DFT-PBEsol run on MnRhSb6 (space group C2/m) finished: mean distance from the Rh site to its 6 nearest neighbours = 2.608 Å